Simulation summary

| Formula | Symmetry | System | Theory | Remark | Calculated band gap [eV] | observed |
|---|---|---|---|---|---|---|
| Mg$_2$Hg$_5$S$_7$ | R$\bar{3}$m, no. 166 | - | GGA-PBEsol | - | 0.0 | - |
| ZnAg$_2$IrSc$_4$ | R$\bar{3}$m, no. 166 | - | HSE | - | 0.0 | - |
| Pt$_4$IrNi$_3$ | I4/mmm, no. 139 | - | MS0 | - | 0.0 | - |
| VSe$_2$ | P4$_2$/mnm, no. 136 | - | r²SCAN | doubtful: it relaxed to a cell whose proportions differ from the given one's by over 8% | 0.0 | - |
| FeLa$_2$BaS$_5$ | I4/mcm, no. 140 | without spin polarization | vdW-DF | - | 0.0 | - |
| Li$_2$Ca$_2$STeF$_2$ | P4mm, no. 99 | - | B3LYP | - | 3.3 | - |
| Ru$_3$YbB$_2$ | P6/mmm, no. 191 | - | HSE | 4f levels left out | 0.0 | - |
| InAu | Pnma, no. 62 | - | rev-vdW-DF2 | - | 0.0 | InAu (phase not stated): band gap 0 eV (a metal, no gap) |
| CsBiSSe | R3m | +1.6% biaxial strain in the (0001) plane, other dimensions held | TASK | - | 1.9 | - |
| Sc2H2FBr3 | P3m1 | +2.25% shear strain between [11-20] and [0001] | DFT-LDA | - | 2.8 | - |
| GaRhTa | Pnma, no. 62 | - | GGA-PBEsol | - | 0.0 | - |
| Ga$_2$O$_3$ | Pbcn, no. 60 | - | GGA-PBEsol | - | 2.4 | Ga2O3 (C2/m): band gap 4.8 eV |
| RuZrSi | Pnma, no. 62 | [001] axis strained by +2.4%, remaining dimensions unchanged | r²SCAN+SOC | - | 0.0 | unstrained RuZrSi (Fe2P type, P-62m): band gap 0 eV (a metal, no gap) |
| Cu$_2$ScLuO$_2$Se$_2$ | P4mm, no. 99 | [110] axis strained uniaxially by -1.5% | RS-DDH | - | 2.1 | - |
| AlCd$_2$AgTe$_4$ | I$\bar{4}$2m, no. 121 | - | GGA-PBEsol | - | 0.9 | - |
| Zn$_3$Co$_2$Fe | Cmmm, no. 65 | - | PBEsol+DMFT | - | 0.0 | - |
| L12 GaFe$_3$ | - | up-up-down spin configuration | SOGGA | - | 0.0 | - |
| CdSr$_2$O$_2$I$_2$ | C2/m, no. 12 | in the unit cell of Sr$_2$ZnO$_2$I$_2$ | HSE | - | 4.3 | - |
| BiCu$_3$ | I4/mmm, no. 139 | in the unit cell of Ni$_3$Bi | HSE | doubtful: it relaxed to a cell whose proportions differ from the given one's by over 8% | 0.0 | - |
| C16H4Cl4P4 | P-1 | - | r²SCAN | - | 1.4 | - |
| C4H6I2N2Zn | Cmcm | - | sX-LDA | - | 4.6 | - |
| MgLa2GeO6 | R-3 | -3% biaxial strain in the (0001) plane, other dimensions held | DD-PBE0 | - | 6.3 | - |
| CsSmSe$_2$ | R$\bar{3}$m, no. 166 | - | SCAN+rVV10 | - | 0.0 | - |
| α-MoNiO$_4$ | - | +1.6% (001) biaxial strain | HISS | - | 4.9 | unstrained MoNiO4 (C2/m): band gap 2.0 eV |